Calculated properties

Hf4S5Te3 (space group Pm), +1.6% uniaxial strain along [100], other dimensions held | HISS+SOC (remark: doubtful) | theoretical band gap: 0.49 eV
potassium titanium hydride (K₂TiH₅) (space group P4/mmm, #123), using the K₂CrH₅ cell parameters | mBEEF | electronic DOS in a window of about ±0.4 eV centered on the Fermi energy: 0.364 states/eV per atom
FeC₂ (iron dicarbide) (space group Pmmn, #59) | PBEsol | theoretical band gap: 0.00 eV
intermetallic PtPdCo₄ (space group F-43m, #216) | PBEsol | Debye temperature derived from elastic moduli: 378.4 K
stannite-type CuMn2InSe4 (space group I-42m), -1.5% biaxial strain in the (001) plane | SevenNet-0 (machine-learned potential) | mean atomic volume: 25.4 A^3/atom
niobium vanadium phosphide (Nb₃VP₄) (space group P3m1, #156) | r²SCAN | E_f: -0.85 eV per atom
TiAu2Cu (space group P4/mmm) | r²SCAN | mean atomic volume: 15.7 A^3/atom
ordered Mg₀.₅Zn₀.₅O (space group R3m, #160), -1.5% equibiaxial strain in (0001), other strain components zero | HSE06 | theoretical band gap: 3.25 eV [expt.: Mg0.5Zn0.5O (alloy): band gap = 4.5 eV (film, metastable solid solution)]